Simulation summary

According to r2SCAN ΔSCF on r2SCAN+rVV10 geometries, a C atom (in C4H13N2Si; bonded to 3 H and N; one of 4 alike) of the adsorbed product of the step O-H* + SiH(NMe2)3 → O-SiH(NMe2)2* + HNMe2 on (101)-oriented α-cristobalite SiO2 with a single-silanol surface concentration of 4.9 × 10¹⁴ cm⁻² (surface coverage 0.61 nm⁻²) (remark: not checked against measurements; the product may have lower forms) has a C 1s core-level shift relative to C bonded to 3 H and N in gas-phase SiH(NMe2)3 of 0.10 eV, a C 1s BE shift (initial-state only, vs. C bound to 3 H and N in (Me2N)3SiH gas) of 0.75 eV and a final-state (screening) part of the C 1s shift (relative to C bonded to 3 H and N in gaseous SiH(NMe2)3) of -0.65 eV.